DFT results

Task: estimate the r2SCAN (on a learned potential's structures, which DFT didn't relax again where its forces were small, with any size correction from that potential's own relaxations) result for cubic spinel zinc orthogermanate (ion: Zn, by: vacancy, directions: 3).
Answer: zinc vacancy migration energy for three-dimensional diffusion 0.37 eV